DFT results

Within r2SCAN+rVV10, a C atom (in C6H16HfN2; bonded to 3 H and C; one of 2 alike) of the adsorbed product of the step O-H* + O-Hf(NEtMe)3* → (O)2Hf(NEtMe)2* + HNEtMe (earlier: Hf(NEtMe)4 binds at O-H and loses NEtMe as HNEtMe) on (101) face of alpha-cristobalite SiO2 carrying 4.9 hydroxyls per square nanometre as single silanols (surface coverage 0.61 nm⁻²) (remark: the product may have lower forms) is found to have a carbon–hydrogen bond length of 1.09 Å, a carbon–carbon bond length of 1.52 Å and a height above the topmost non-hydrogen atom of the adsorbate-free surface of 1.6 Å.